{"compound": "amorphous InGaZnO4 (cooled at 270 K/ps)", "system": "O atom (neighbours In at 2.03 Å (which has 5 O), In at 2.04 Å (5 O), In at 2.36 Å (6 O); 3.99 Å from the defect) at an O vacancy (charge 0; the missing O was bonded to 1 In, 1 Ga and 2 Zn; nearest metals In at 1.6 Å, Zn at 1.8 Å, Ga at 2.3 Å, Zn at 2.8 Å and Ga at 3.4 Å)", "method": "r2SCAN ΔSCF", "remark": "not checked against measurements; a learned potential made the glass", "O 1s core-level binding energy shift relative to the O average in the defect-free film [eV]": -1.01}